Calculated properties

Pb2TiNbO6 in P4/mmm (at 10 GPa) was studied in DFT-PBE, where its relative change in volume ΔV/V0 equals -5.055 %.
Within DFT-PBEsol, Cu3PSb in P-6m2 (at 5 GPa) is found to have a relative change in volume ΔV/V0 of -5.029 %.
TlBiS2 in R-3m (at 1 GPa) was studied in DFT (r2SCAN), where its relative change in volume ΔV/V0 equals -2.067 %.
GeTaCSn in P3m1 (under 2 GPa) was studied in DFT-PBEsol, where its relative change in volume ΔV/V0 equals -2.038 %.
Within DFT-PBEsol, ilmenite-type lithium niobate in R-3 (under 8 GPa) is found to have a relative change in volume ΔV/V0 of -7.693 %.
Zr₈Mo₄CN₃ in P-3m1 (under 16 GPa) was studied in DFT (r2SCAN), where its relative change in volume ΔV/V0 equals -7.949 %.
Nb2W2SSe7 in P3m1 (at 8 GPa) was studied in PBE+D3(BJ), where its relative change in volume ΔV/V0 equals -10.21 %.
HgTiNSb in P3m1 (under 8 GPa) was studied in DFT-PBE, where its relative change in volume ΔV/V0 equals -15.19 %.